crystal; case; method; remark; result
bare Cu(100); ordered monolayer of the thiol C12H26S (R-SH → RS* + ½ H2, R = dodecyl), 4.51 molecules per nm², 2 per cell; BEEF-vdW on rev-vdW-DF2 geometries; "not checked against measurements; without the metal adatoms that real thiolates bind"; per-molecule reaction energy ΔE_r (from the uncoated surface and gaseous reactant, ΔE_r < 0 favorable) -1.82 eV
α-cristobalite SiO₂(101) slab terminated by single silanols at a coverage of 4.9 nm⁻²; reaction O-H* + RuO4 → O-RuO3(OH)*, 1.63 nm² slab cell, gas phase at 10 Pa; transition-state theory on rev-vdW-DF2//r2SCAN+rVV10; "this method missed its lab check on sticking probabilities; the product can fall back, so it assumes a further step that takes 1 s"; "log₁₀ of the net reaction rate per surface site (s⁻¹) at 150 °C, side reactions ignored -20.6; log₁₀ of the net reaction rate per surface site (s⁻¹) at 250 °C, side reactions ignored -19.1; log₁₀ of the net reaction rate per surface site (s⁻¹) at 350 °C, side reactions ignored -18.0; log₁₀ of the net reaction rate per surface site (s⁻¹) at 450 °C, side reactions ignored -17.2"
CH₃C(O)O* → CH₂C(O)O* + H* on Ru(101̄5); -; RPBE//rev-vdW-DF2; -; E_a from the adsorbed reactant 1.42 eV
hydroxylated α-Al2O3(0001), with 15.3 bridging OH per nm²; "C atom (in C2H6AlO3; bonded to 3 H and O) of the adsorbed product of the step O-AlMe2* + O3 → O-AlMe(OOOMe)* (earlier: AlMe3 monomer binds at O-H and loses Me as CH4), coverage 0.73 per nm²"; r2SCAN on r2SCAN+rVV10 geometries; the product may have lower forms; "ground-state partial charge on C from Bader analysis 0.46 e; C Bader charge (core-hole state, incl. hole charge) -0.61 e; extra electrons in the adsorbate's Bader volumes with the core hole relative to the ground state (overestimate of charge transfer) 0.07"
substrate-free HfO₂ film with a thickness of 8 cation layers, cut parallel to the (101) plane of the polar Pca21 crystal; c-axis polarization, NH-for-O substitution on both sides of the slab (1 per side, cell area 36 Å²); r2SCAN+rVV10; "not checked against measurements; includes the effect of the field from its faces' net charge; it may have no barrier to the lower form; only metastable"; "slab excess energy over the bulk crystal and isolated NH₃ and H₂O at 0 K, divided by the combined area of both faces 2.786 J/m²; E_form referenced to monoclinic P21/c bulk and free molecular NH₃ and H₂O at 0 K 835.9 meV per cation; total-energy change per substitution of NH for O on the bare film, with uptake of NH₃ and release of H₂O (negative when energetically favoured) 0.945 eV; ΔE above the lowest-energy configuration found for the same film 21 meV per cation"
β-Si₃N₄(0001) with NH₂ and NH coverages of 6.0 and 6.0 nm⁻²; "etch step (*N)SnF3 + HF(g) → *NH + SnF4(g) (HF breaking the last Sn-N back bond; once the site has reacted with 2 HF; Sn in place of the reacting Si atom; the site also has a dative bond to *NH; the site also has a dative bond to *NH2), lateral cell size: 1.50 nm²"; HSE06-D3(BJ)//r2SCAN+rVV10; r2SCAN+rVV10 missed its lab check on barriers; "activation energy from the adsorbed state 1.31 eV; E_TS (relative to separated reactants) 0.60 eV; reverse barrier from the adsorbed products 1.78 eV; largest forward energy span between any two states of the reaction profile, including desorption 2.64 eV"
near-interface oxygen vacancy in a-Al₂O₃/a-In₃GaZn₂O₈; distance to interface 2 = 5.2 Å, in a-In₃GaZn₂O₈, neighbors 2 × In, 2 × Zn, E_F − E_VBM(a-In₃GaZn₂O₈) = 0, μ from the O₂ molecule; DFT-HSE06; "one site in one model; not checked against measurements"; "defect formation energy in charge state +1 1.55 eV; defect formation energy in charge state 0 3.38 eV"
gaseous Pd(acac)2⁺; doublet, cation of: bis(acetylacetonato)palladium; ωB97X-D3(BJ); -; zero-point energy 6.172 eV
the gas-phase dissociative ionization e⁻ + Mo(CNMe) → Mo + CNMe⁺ + 2 e⁻; CNMe: methyl isocyanide; r2SCAN-D4//ωB97X-D3(BJ); "not checked against measurements; a ground state's spin is unsure"; thermochemical threshold at 0 K 11.96 eV
the gas-phase reaction [PbCl2]2 → 2 PbCl2; -; a collision-limit estimate on PBE0-D3(BJ); not checked against measurements; "log10(k∞,max/s⁻¹) at 200 °C 4.4; log10(k∞,max/s⁻¹) at 300 °C 6.8; log10(k∞,max/s⁻¹) at 400 °C 8.6"
SiBrCl₃* → SiCl₃* + Br* on the Si-terminated tetragonal WSi₂(112) surface; -; harmonic transition-state theory on r2SCAN+rVV10//rev-vdW-DF2; the same calculation in rev-vdW-DF2 missed its lab check on barriers; "log10 of the forward rate constant in s⁻¹ at 200 °C 7.3; log10 of the forward rate constant in s⁻¹ at 300 °C 8.2; log10 of the forward rate constant in s⁻¹ at 400 °C 8.8; log10(k_rev/s⁻¹) at 300 °C, per site at unit coverages -7.2; base-10 logarithm of the reactive sticking coefficient at 300 °C -4.7"
the gas-phase dissociative electron attachment e⁻ + ZrCpH3 → ZrCpH2⁻ + H; -; PBE0-D3(BJ)//ωB97X-D3(BJ); not checked against measurements; thermochemical threshold at 0 K 2.25 eV